First-principles data

According to MEAM (force field), fcc magnesium metal has an elastic Debye temperature θ<sub>D</sub> of 377.4 K. Experimentally, Mg (P63/mmc) has a Debye temperature of 318 K (mean value).

At the PW91 level, TiSn<sub>3</sub>S<sub>8</sub> (space group No. 166) shows an elastic Debye temperature θ<sub>D</sub> of 281.9 K.

According to DFT-LDA, K<sub>2</sub>ClF (space group No. 123) has an elastic Debye temperature θ<sub>D</sub> of 286.7 K.

At the DFT (PBE) level, TaMoN (space group No. 160) shows an elastic Debye temperature θ<sub>D</sub> of 346.4 K.